Computed values

According to r2SCAN+rVV10 shifted to the HSE06 gap, Ba2SbO2SI in P21/m has a long-wavelength limit of the optical refractive index n_∞ of 2.10, an optical dielectric constant of 4.42, a refractive index at 589 nm of 2.18, an optical anisotropy Δn in the long-wavelength limit of 0.190, an optical birefringence at 589 nm of 0.230 and an Abbe value of 19.

According to r2SCAN+rVV10 shifted to the HSE06 gap, C5H5ClN4 in Cmce, No. 64 has a long-wavelength limit of the optical refractive index n_∞ of 1.76, an optical dielectric constant of 3.09, a refractive index at 589 nm of 1.80, an optical anisotropy Δn in the long-wavelength limit of 0.394, an optical birefringence at 589 nm of 0.438 and an Abbe value of 25.

According to r2SCAN shifted to the HSE06 gap, LiAg2PSe4 in I-4, No. 82 has a long-wavelength limit of the optical refractive index n_∞ of 2.58, an optical dielectric constant of 6.66, a refractive index at 589 nm of 2.97, an optical anisotropy Δn in the long-wavelength limit of 0.050, an optical birefringence at 589 nm of 0.002 and a direct absorption onset at α = 1 μm⁻¹ of 2.22 eV.

According to r2SCAN shifted to the HSE06 gap, RbNp(SO4)2 in P2_1/c, No. 14 has a long-wavelength limit of the optical refractive index n_∞ of 1.65, an optical dielectric constant of 2.72, a refractive index at 589 nm of 1.66, an optical anisotropy Δn in the long-wavelength limit of 0.021, an optical birefringence at 589 nm of 0.022 and an Abbe value of 70.

At the r2SCAN+rVV10 shifted to the HSE06 gap level, C8H34Co4N4O18P6 in P-1, No. 2 shows a long-wavelength limit of the optical refractive index n_∞ of 1.54, an optical dielectric constant of 2.38, a refractive index at 589 nm of 1.55, an optical anisotropy Δn in the long-wavelength limit of 0.010, an optical birefringence at 589 nm of 0.010 and an Abbe value of 77.

At the r2SCAN+rVV10 shifted to the HSE06 gap level, YAgTe2 in P2_1/c, No. 14 shows a long-wavelength limit of the optical refractive index n_∞ of 3.08, an optical dielectric constant of 9.46, a refractive index at 589 nm of 3.82, an optical anisotropy Δn in the long-wavelength limit of 0.096, an optical birefringence at 589 nm of 0.463 and a direct absorption onset at α = 1 μm⁻¹ of 1.36 eV.

At the r2SCAN+rVV10 shifted to the HSE06 gap level, Na3PrI6 in C2 shows a long-wavelength limit of the optical refractive index n_∞ of 1.93, an optical dielectric constant of 3.74, a refractive index at 589 nm of 2.00, an optical anisotropy Δn in the long-wavelength limit of 0.008, an optical birefringence at 589 nm of 0.010 and an Abbe value of 19.

At the r2SCAN shifted to the HSE06 gap level, SnNbO4 in Cm, No. 8 shows a long-wavelength limit of the optical refractive index n_∞ of 2.33, an optical dielectric constant of 5.44, a refractive index at 589 nm of 2.49, an optical anisotropy Δn in the long-wavelength limit of 0.034, an optical birefringence at 589 nm of 0.039 and a direct absorption onset at α = 1 μm⁻¹ of 2.34 eV.

According to r2SCAN+U+rVV10 shifted to the HSE06 gap, KTi2Br8 in P-1, No. 2 has a long-wavelength limit of the optical refractive index n_∞ of 1.88, an optical dielectric constant of 3.55, a refractive index at 589 nm of 1.97, an optical anisotropy Δn in the long-wavelength limit of 0.034, an optical birefringence at 589 nm of 0.026 and a direct absorption onset at α = 1 μm⁻¹ of 1.64 eV.

According to r2SCAN shifted to the HSE06 gap, ordered Sr0.5Ca0.5TiGeO5 in P2_1, No. 4 has a long-wavelength limit of the optical refractive index n_∞ of 1.97, an optical dielectric constant of 3.88, a refractive index at 589 nm of 2.02, an optical anisotropy Δn in the long-wavelength limit of 0.146, an optical birefringence at 589 nm of 0.169 and an Abbe value of 27.

At the r2SCAN+rVV10 shifted to the HSE06 gap level, PbYGaCl6 in P42nm shows a long-wavelength limit of the optical refractive index n_∞ of 1.91, an optical dielectric constant of 3.66, a refractive index at 589 nm of 1.98, an optical anisotropy Δn in the long-wavelength limit of 0.041, an optical birefringence at 589 nm of 0.043 and an Abbe value of 20.

According to r2SCAN+rVV10 shifted to the HSE06 gap, C11H8Cl2N2OZn in C2/c, No. 15 has a long-wavelength limit of the optical refractive index n_∞ of 1.77, an optical dielectric constant of 3.13, a refractive index at 589 nm of 1.81, an optical anisotropy Δn in the long-wavelength limit of 0.243, an optical birefringence at 589 nm of 0.266 and an Abbe value of 26.